Calculations on ordered PtSe$_{0.5}$S$_{0.5}$ (Fmmm, No. 69) (-2.25% axial strain in the [100] direction) with DD-r²SCANH yield a computed E$_g$^dir of 0.919 eV. Calculations on CaY2Pt3 (P4/mmm) with AM05 yield a formation energy per atom of -1.01 eV/atom. With MACE-MPA-0 (machine-learned potential), we obtain for Zr2FeLiO6 (No. 146) (remark: without LO-TO splitting) a highest-frequency Γ mode without LO–TO splitting of 656 cm^-1. Calculations on Y3Tl3S3TeSe2 (Cm) with DFT-r2SCAN yield a mean clamped-ion dielectric constant of 7.188 and a static refractive index n(0) averaged over directions of 2.681. With DFT-PBEsol, we obtain for YPdZnGe$_2$ (I$\bar{4}$m2, No. 119) (with the lattice vectors of YPdZnSi$_2$) a phonon-limited in-plane resistivity ρ$_{ab}$ at 300 K of 13.54 micro-ohm cm, a ρ$_c$ (phonon-limited, 300 K) of 17.14 micro-ohm cm, an electron-phonon mass enhancement parameter λ of 0.233 and an electron mean free path λ (300 K) of 15.06 nm. With PET-MAD-S 1.6 (machine-learned potential), we obtain for B$_3$PAsSb (P3m1, No. 156) (-2.25% isotropic strain within the (0001) plane) (remark: without LO-TO splitting) a highest-frequency Γ mode without LO–TO splitting of 815 cm^-1. With DFT-PBEsol, we obtain for K$_3$Br$_2$ClF$_6$ (C2/m, No. 12) a mean clamped-ion dielectric constant of 2.170 and a static refractive index n(0) averaged over directions of 1.473. With HISS, we obtain for CsOsF$_6$ (cesium hexafluoroosmate(V)) (R$\bar{3}$m, No. 166) a mean atomic volume of 19.5 Å^3/atom. With DFT-HSE06, we obtain for vacancy-ordered double perovskite cesium titanium(IV) bromide a computed E$_g$^dir of 2.875 eV. With DFT-HSE06, we obtain for Al$_4$Se$_3$STe$_2$ (C2, No. 5) (remark: doubtful: the result may have an error that comes from the set-up or the analysis) an Al-site bond length averaged over the 6 nearest neighbours of 2.671 angstrom. Calculations on LaIn2AuO6 (P-1) with DFT-PBEsol yield a Hill-averaged shear modulus G$_H$ of 49.21 GPa, a Young's modulus (Voigt–Reuss–Hill average) of 130.5 GPa, a ν$_H$ of 0.326, a polycrystalline longitudinal sound velocity of 4.875 km s⁻¹ and a shear sound speed (polycrystalline) of 2.477 km s⁻¹. Calculations on Ca$_2$OTe (P4/nmm, No. 129) with WC yield a computed E$_g$^dir of 1.826 eV.